Simulation summary

Q: What does HSE06 on r²SCAN geometries give for titanium(IV) oxide (P42/mnm, #136) (rutile type, tensile loading in the [110] direction, transverse and shear stresses relaxed) (remark: past the first instability in r2SCAN; on a coarse k-mesh that may miss the band edges)?
A: The E_g at the highest stress reached with r2SCAN is 3.35 eV.

Q: What does r2SCAN give for brittle cleavage parallel to the (100) crystallographic plane of indium monophosphide (F-43m, #216) (complementary P- and In-terminated surfaces, initial interplanar distance 1.48 Å at the cleavage plane) (remark: on a k-mesh that may miss the band edges)?
A: The calculated E_g (rigid opening δ = 0.15 Å) is 0.92 eV, the calculated E_g (rigid opening δ = 0.3 Å) is 0.74 eV, the calculated E_g (rigid opening δ = 0.45 Å) is 0.50 eV, the calculated E_g (rigid opening δ = 0.6 Å) is 0.22 eV, the calculated E_g (rigid opening δ = 0.8 Å) is 0.00 eV and the calculated E_g (rigid opening δ = 0.84 Å) is 0.00 eV.

Q: What does r2SCAN give for cleavage on the (110) plane of SrF2 (Fm-3m) (fluorite-type structure, cut between atomic planes 2.05 Å apart, with Sr and F outermost on both sides) (remark: on a k-mesh that may miss the band edges)?
A: The calculated E_g (rigid opening δ = 0.15 Å) is 7.49 eV, the calculated E_g (rigid opening δ = 0.3 Å) is 7.34 eV, the calculated E_g (rigid opening δ = 0.45 Å) is 7.20 eV, the calculated E_g (rigid opening δ = 0.52 Å) is 7.13 eV, the calculated E_g (rigid opening δ = 0.6 Å) is 7.05 eV and the calculated E_g (rigid opening δ = 0.8 Å) is 6.84 eV.

Q: What does r2SCAN give for an ordered alloy with C on 1 of 16 Ge sites in Ge (Fd-3m) (neutral Ge15C cell of symmetry F-43m, in shear on (111) along [11-2], other stresses relaxed) (remark: on a k-mesh that may miss the band edges)?
A: The calculated energy gap between the highest occupied and lowest unoccupied states at 17.5% shear strain (vanishing if the guest species supplies carriers) is 0.00 eV, the calculated energy gap between the highest occupied and lowest unoccupied states at 21% shear strain (vanishing if the guest species supplies carriers) is 0.00 eV, the calculated energy gap between the highest occupied and lowest unoccupied states at 24.5% shear strain (vanishing if the guest species supplies carriers) is 0.00 eV, the calculated energy gap between the highest occupied and lowest unoccupied states at 28% shear strain (vanishing if the guest species supplies carriers) is 0.00 eV, the calculated energy gap between the highest occupied and lowest unoccupied states at 31.5% shear strain (vanishing if the guest species supplies carriers) is 0.00 eV and the calculated energy gap between the highest occupied and lowest unoccupied states at 35% shear strain (vanishing if the guest species supplies carriers) is 0.00 eV.